According to r2SCAN, CoMoN2 in P-6m2 has an enthalpy of formation of -0.23 eV per atom.
At the PBEsol level, RhZr2N2 in I4/mmm shows an enthalpy of formation of -1.61 eV per atom.
At the r2SCAN+rVV10 level, LiSeH in Cc shows an enthalpy of formation of -0.73 eV per atom.
At the r2SCAN level, LiZnAsO4·H2O in Pna21 shows an enthalpy of formation of -1.54 eV per atom.
According to r2SCAN, K2Mg2Be3F12 in P213 has an enthalpy of formation of -3.56 eV per atom.
According to r2SCAN+rVV10, NbWO5(ClO2) in P-1 has an enthalpy of formation of -1.88 eV per atom.
According to HSE06, SbCN3 in R-3c has an enthalpy of formation of 0.42 eV per atom.
At the r2SCAN+rVV10 level, Y2C2Se in C2/m shows an enthalpy of formation of -1.16 eV per atom.
At the r2SCAN level, SrY3Bi4 in Pm-3m shows an enthalpy of formation of -1.02 eV per atom.
According to r2SCAN, ScTi3CN3 in Pm-3m has an enthalpy of formation of -1.77 eV per atom.
At the r2SCAN+rVV10 level, Rb2Pd in Fm-3m shows an enthalpy of formation of 0.15 eV per atom.
At the r2SCAN+rVV10 level, Cs3Li2GeAs3 in R32 shows an enthalpy of formation of -0.61 eV per atom.